Computed values

PBEsol run on CdZn4Se3Te2 (space group Imm2, no. 44) (remark: without LO-TO splitting) finished: top optical phonon = 218 cm-1
MACE-MPA-0 (machine-learned potential) run on Pb3Cd2SeTe4 (space group R-3m, no. 166) (remark: without LO-TO splitting) finished: top optical phonon = 130 cm-1
PET-MAD-S 1.6 (machine-learned potential) run on BaGeP (space group P-6m2, no. 187) (remark: without LO-TO splitting) finished: top optical phonon = 195 cm-1
r²SCAN run on WCoPt (space group Imm2, no. 44), uniaxial strain ∥ [010]: -2% (remark: without LO-TO splitting) finished: top optical phonon = 234 cm-1